{"compound": "K2HgTe2", "space_group": "C2/m", "method": "r2SCAN+rVV10", "ΔHf [eV/atom]": -0.84}
{"compound": "stannite-type CuInSe4Zn2", "method": "r2SCAN+rVV10", "ΔHf [eV/atom]": -0.68}
{"compound": "InIr2Sc", "space_group": "Fm-3m, cubic", "method": "PBEsol", "ΔHf [eV/atom]": -0.62}
{"compound": "12R-I2Pb", "space_group": "R-3m, rhombohedral", "method": "HSE06+D3", "ΔHf [eV/atom]": -0.67, "expt.": "I2Pb (trigonal, P-3m1): formation enthalpy -175.5 kJ/mol (298 K)"}
{"compound": "GeAsTe4I3", "space_group": "P3m1", "method": "r2SCAN+D4", "ΔHf [eV/atom]": -0.10}
{"compound": "langasite-type Ba3Ga3NbO14Si2", "method": "r2SCAN", "ΔHf [eV/atom]": -2.88}
{"compound": "NaO6RbTa2", "space_group": "Pmm2, orthorhombic", "method": "r2SCAN", "ΔHf [eV/atom]": -2.85}
{"compound": "BaRhH8", "space_group": "Fm-3m", "method": "r2SCAN", "ΔHf [eV/atom]": -0.19}
{"compound": "Ba3Pt3Si", "space_group": "P-62m, hexagonal", "method": "r2SCAN", "ΔHf [eV/atom]": -0.74}
{"compound": "Pb2PaO4Cl", "space_group": "P4/mmm", "method": "r2SCAN+rVV10", "ΔHf [eV/atom]": -2.57}
{"compound": "AgIrS2", "space_group": "R3m, rhombohedral", "method": "r2SCAN", "ΔHf [eV/atom]": -0.33}
{"compound": "γ-HZr", "space_group": "P4_2/mmc, tetragonal", "method": "r2SCAN", "ΔHf [eV/atom]": -0.49}
{"compound": "CNTl", "space_group": "R3m, rhombohedral", "method": "r2SCAN", "ΔHf [eV/atom]": 0.37}
{"compound": "In5Sb", "space_group": "P-42m, tetragonal", "method": "r2SCAN+rVV10", "ΔHf [eV/atom]": 0.00}
{"compound": "Ba3Ge3Sr2", "space_group": "Fmm2, orthorhombic", "method": "r2SCAN", "ΔHf [eV/atom]": -0.65}
{"compound": "Fe3O4", "space_group": "P4_1, tetragonal", "method": "r2SCAN+U", "ΔHf [eV/atom]": -1.66, "expt.": "Fe3O4 (magnetite, Fd-3m): formation enthalpy -1119 kJ/mol (298.15 K)"}